HfO₂ in the orthorhombic Pbcn structure with 6.25% Y and 6.25% V substitution on the cation sublattice, stress-free, one quasi-random Hf28Y2V2O64 cell
functional: HSE06 on r2SCAN+rVV10 geometries
remark: not checked against measurements
energy relative to the polar o-phase (Pca2_1): -24.2 meV per formula unit

monoclinic (P21/c) ZrO2 with Se on 6.25% of the anion sites, stress-free, Zr32O60Se4 cell
functional: GGA-PBEsol
remark: not checked against measurements
energy relative to the polar o-phase (Pca2_1): -59.9 meV per formula unit

Hf₀.₅Zr₀.₅O₂ in the orthorhombic Pbcn structure with 3.12% Mg and 6.25% Ta substitution on the cation sublattice, stress-free, one quasi-random Zr15Hf14Ta2MgO64 cell
functional: HSE06 on r2SCAN+rVV10 geometries
remark: not checked against measurements
energy relative to the polar o-phase (Pca2_1): 5.8 meV per formula unit

monoclinic (P21/c) HfO2 with Ho on 12.5% of the cation sites and compensating vacancies on 3.12% of the O sites, stress-free, one quasi-random Hf28Ho4O62 cell
functional: r²SCAN
remark: not checked against measurements
energy relative to the polar o-phase (Pca2_1): -35.2 meV per formula unit